Simulation summary

Task: estimate the DFT (PBEsol) result for CrSbS₂ (space group No. 12) (remark: doubtful: it relaxed to a cell whose proportions differ from the given one's by over 8%).
Answer: average volume per atom 20.1 Å^3/atom

Q: What does DFT (PBEsol) give for Ca₄As₂HBr (space group No. 160) (R3m order with 20% unlike pairs)?
A: The average volume per atom is 24.9 Å^3/atom.

Q: What does DFT (PBEsol) give for PtPd2Al (space group Fmmm)?
A: The average volume per atom is 14.4 Å^3/atom.

Q: What does PET-OMat-S (machine-learned potential) give for Be₃Zn₃S₄Te₂ (space group No. 156) (-0.75% biaxial strain in the (0001) plane)?
A: The average volume per atom is 19.8 Å^3/atom.

Task: estimate the DFT (PBEsol) result for Ti₃MoCu₄ (space group No. 166).
Answer: average volume per atom 13.8 Å^3/atom

Task: estimate the GFN1-xTB (tight binding) result for Bi4Te3 (space group R-3m).
Answer: average volume per atom 31.3 Å^3/atom

Q: What does hybrid DFT (HSE06) give for SnHgZn₂S₄ (space group No. 121) (-2% biaxial strain in the (001) plane)?
A: The average volume per atom is 24.0 Å^3/atom.

Q: What does DFT (PBEsol) give for Ta₄W₅ (space group No. 12)?
A: The average volume per atom is 16.4 Å^3/atom.